{"compound": "isolated neutral Zn–Hf atom pair", "system": "zero of energy at infinitely separated atoms, lowest electronic state obtained", "method": "scalar-relativistic PBE0", "remark": "not checked against measurements", "interaction energy at a separation of 0.35 Å [eV]": 7639.5, "interaction energy at a separation of 0.4 Å [eV]": 5135.9, "interaction energy at a separation of 0.45 Å [eV]": 3581.5, "interaction energy at a separation of 0.5 Å [eV]": 2566.8, "interaction energy at a separation of 0.6 Å [eV]": 1374.5, "interaction energy at a separation of 0.7 Å [eV]": 746.8}
{"compound": "SiN(CH3)2 adsorbed on Si-terminated HfSi(210) (axes b < c < a)", "method": "optB88-vdW//rev-vdW-DF2", "remark": "the same calculation in rev-vdW-DF2 missed its lab check", "E_form using CH4, NH3, SiH4 and H2 gases as references [eV]": 0.58}
{"compound": "wz-AlN with a cation-site Gd concentration of 16.7%", "system": "(0001) film, in-plane biaxial strain -3%, a single quasi-random Al40Gd8N48 configuration", "method": "r2SCAN+rVV10", "average Bader charge per Al atom [e]": 2.49, "average Bader charge per Gd atom [e]": 1.85, "average Bader charge per N atom [e]": -2.39}
{"compound": "amorphous In-Ga-Zn oxide (In:Ga:Zn = 2:2:1)", "system": "O atom (bonded to 3 In and 1 Ga; 4.00 Å from the defect) at interstitial H (charge -1; as a hydroxyl; nearest metals Ga at 2.4 Å, In at 2.4 Å, Zn at 2.5 Å, Zn at 2.7 Å and In at 3.1 Å)", "method": "LAK on r2SCAN geometries", "remark": "such values missed their lab check; a learned potential made the glass; metals trap two of the electrons, and in HSE06 such forms are almost never as stable as charge +1; includes a lasting rearrangement of the glass", "¹⁷O quadrupolar coupling constant C_Q [MHz]": -2.75}
{"compound": "amorphous In-Ga-Zn-O (In:Ga:Zn = 2:1:2)", "system": "Ga atom (bonded to 5 O; 3.52 Å from the defect) at an O vacancy holding one H (charge -1; as H on metal; the missing O was bonded to 1 In, 1 Ga and 1 Zn; nearest metals Ga at 1.9 Å, Zn at 1.9 Å, In at 2.2 Å, In at 3.5 Å and Ga at 3.5 Å)", "method": "r2SCAN", "remark": "such values missed their lab check; a learned potential made the glass; it may ionize in a larger cell; metals trap two of the electrons, and in HSE06 such forms are almost never as stable as charge +1", "nuclear quadrupole coupling constant C_Q of ⁷¹Ga [MHz]": 11.5, "EFG asymmetry parameter η": 0.42}
{"compound": "t-ZrO2 (P42/nmc) with 6.25% N on the anion sites and 3.12% compensating O vacancies (per O site)", "system": "no external stress, supercell composition Zr32O58N4", "method": "r2SCAN", "remark": "not checked against measurements", "mean high-frequency relative permittivity": 5.30}
{"compound": "reaction [Ru(NH2OH)(H2O)5]²⁺ + NH2OH ⇌ [Ru(NH2OH)2(H2O)4]²⁺ + H2O in aqueous solution", "system": "ligand, in any protonation state: hydroxylamine", "method": "PBE0-D3(BJ)/SMD//B3LYP-D4 with no outer waters", "remark": "the same calculation in ωB97M-V/SMD missed its lab check; the method's mean absolute error on like measurements is 8.8 log units", "base-10 logarithm of the binding constant K at 25 °C": 9.9}
{"compound": "HCOOH* dissociation to HCOO* + H* on Cl/Rh(111) with 6.0 Cl atoms/nm²", "system": "1.01 nm² of surface per periodic cell", "method": "rev-vdW-DF2", "remark": "this method missed its lab check on clean surfaces' barriers", "activation energy from the adsorbed reactant [eV]": 0.54, "reverse activation barrier from the separately adsorbed products [eV]": 0.73, "E_TS(covered) − E_TS(clean), both relative to the gas phase [eV]": 0.19}
{"compound": "amorphous-phase Na2Si2O5", "system": "reaction Si-O + H2O → Si-OH + H-O of one molecule with one Si-O bond, at one 1.58 Å bond picked as typical, with the attacked Si bonded to 4 O, and the leaving O to 1 Si and 3 Na at angles of 92°, 108° and 132° to the bond, with the molecule beside it, before it reacts", "method": "r2SCAN+rVV10", "remark": "a learned potential made the glass; other bonds change too", "Si–O distance (attacked atom to leaving atom) [Å]": 1.58, "Si–O_mol distance at the attacked Si [Å]": 3.41, "distance between the O of the molecule and the transferred H [Å]": 0.97, "O···H distance (leaving atom to transferred atom) [Å]": 2.78}
{"compound": "amorphous InGaO_x (In/Ga = 1/2)", "system": "O atom (bonded to 3 In and 1 Ga at 1.82 to 2.49 Å), defect-free quenched configuration #1", "method": "r2SCAN", "remark": "such values missed their lab check; a learned potential made the glass", "¹⁷O quadrupolar coupling constant C_Q [MHz]": -1.51, "EFG asymmetry parameter η": 0.41}
{"compound": "a 4-atom Cu cluster on bare ZrN(100)", "system": "lowest form found, unreacted with the surface", "method": "RPBE", "remark": "the same calculation in r2SCAN+rVV10 missed its lab check; the flat form isn't level", "energy gain per atom on clustering of isolated adatoms (positive if clustering is favorable) [eV]": 0.42, "energy required to detach a single atom from the cluster onto the bare surface as an isolated adatom [eV]": 0.86, "excess energy per atom relative to the bulk metal [eV]": 0.81, "cohesive energy per atom of the adsorbed cluster, including its bonding to the surface, vs. free atoms (positive = bound) [eV]": 2.23, "E_2 + E_2 − E_N (adsorbed clusters, N the total number of atoms) [eV]": 1.29}
{"compound": "CHCCHCO adsorbed on Co(0001)", "method": "rev-vdW-DF2", "remark": "this method missed its lab check", "binding energy to the surface (negative if bound) [eV]": -3.93, "formation energy referenced to gas-phase CH4, H2O and H2 [eV]": 4.65}
{"compound": "diamond cubic elemental silicon", "space_group": "Fd-3m", "system": "Fe at an interstitial site (Fe_i), charge +1, spin 3/2, about C3v symmetry, nucleus: Si with 4 Si at 2.35 to 2.42 Å and 1 Fe at 2.43 Å, 2.43 Å from the atom with the most spin, mean of 3 alike", "method": "HSE06", "remark": "the isotropic part lacks core polarization", "smallest-magnitude principal value of the ²⁹Si hyperfine tensor [MHz]": 0.52, "²⁹Si A-tensor principal component of second-largest magnitude [MHz]": -2.48, "largest-magnitude principal component of A(²⁹Si) [MHz]": -2.68}
{"compound": "amorphous Si3N4", "system": "one Ne atom", "method": "r2SCAN on r2SCAN+rVV10 geometries", "remark": "not checked against measurements; a learned potential made the glass; in some cells the top is approximate, as no saddle converged", "overall permeation barrier along the optimal minimum-energy path (MEP) through the glass, referenced to the isolated gas species (5-cell median) [eV]": 4.52, "5-cell median of the bottleneck energy on the easiest diffusion path through the glass, relative to the most stable site [eV]": 4.12}
{"compound": "D022 HfAl3", "system": "D0₂₂ phase", "method": "RPBE", "remark": "not checked against measurements", "resistivity–mean free path product for transport along a, constant-λ approximation [×10⁻¹⁶ Ω m²]": 15.1, "resistivity–mean free path product for transport along c, constant-λ approximation [×10⁻¹⁶ Ω m²]": 16.4, "directionally averaged resistivity–mean free path product, constant-λ approximation [×10⁻¹⁶ Ω m²]": 15.5}
{"compound": "transition state for the gas-phase protolysis reaction RhF6 + N2H4 → Rh(NH2NH)F5 + HF", "system": "quartet path", "method": "ωB97X-D3(BJ)", "interatomic distance R(Rh-F) of the cleaving bond [Å]": 2.64, "MBO(Rh–F) for the breaking bond": 0.19, "interatomic distance R(H-N) of the cleaving bond [Å]": 1.59, "MBO(H–N) for the breaking bond": 0.12, "Rh-N distance (forming bond) [Å]": 2.77, "BO_Mayer(Rh–N) of the forming bond": 0.26}